We ran PBEsol on a (001) slab of SrLaI$_4$ (C2/c, monoclinic) (9.3 Å thin film) (remark: doubtful: it includes the strain energy of another functional's geometry) and found that its surface energy σ is 0.4 J m⁻².

Experiment gives Ti (P63/mmc) a work function of 4.33 eV (approximate). We ran PBEsol on a (10$\bar{1}$0) slab of Ti (titanium) (P6/mmm, hexagonal) (6.6 Å thin film) and found that its electron work function is 3.6 eV.

When a (10$\bar{1}$0) slab of Na$_2$LiGa$_3$S$_3$Se$_3$ (P31m, trigonal) (16.7 Å thin film) is calculated with PBE (remark: doubtful: the cells may differ in a second way, such as a distortion that only some of them made, so their differences needn't come from the stated change), the surface energy σ is -0.2 J m⁻².

In experiments on MgO (Fm-3m), the electron affinity is 1 eV. When a (110) slab of MgO (magnesia) (10.5 Å thin film) is calculated with PBEsol, the E$_{vac}$ − E$_{CBM}$ is 2.7 eV.

We ran PW91 on a (010) slab of ordered NbAs$_{0.5}$P$_{0.5}$ (Imm2, orthorhombic) (5.1 Å thin film) and found that its electron work function is 4.4 eV.

We ran HSEsol on a (101) slab of ordered Sr$_{0.5}$Ba$_{0.5}$H$_2$ (P4/mmm, tetragonal) (10.6 Å thin film) and found that its IP is 4.7 eV.

We ran PBEsol on P substituting for Ge (site 3 of 3) in SnSi5Ge6 (P31m) (1 in 18) (remark: doubtful: it includes the strain energy of another functional's geometry) and found that its substitution energy E$_{sub}$ is 0.3 eV.

When a neutral W-on-Mo antisite defect (W$_{Mo}$) in ordered Mo$_{0.5}$W$_{0.5}$O$_3$ (P4mm, tetragonal) (supercell size: 32 atoms, reference: pure elements) is calculated with PBE (remark: doubtful: it includes the strain energy of another functional's geometry), the formation enthalpy is -0.9 eV.

We ran r2SCAN+D3(BJ)-ATM on Ti$_3$F$_6$Br$_5$Cl (C2, monoclinic) and found that its volume per atom is 24 A^3/atom.

We ran PBEsol on a (100) slab of ThAgPO (P4/nmm, tetragonal) (7.9 Å thin film) and found that its electronic density of states near the Fermi level (within about 0.2 eV) is 0.131 states/eV per atom.

We ran optB86b-vdW on a (110) slab of TiGeSi (F222, orthorhombic) (4.2 Å thin film) and found that its computed VBM–CBM gap is 0.0 eV.

When the (110) surface of Fe3Co2Pt (P4/mmm) (3.9 Å film) is calculated with PBE, the electron work function is 4.8 eV.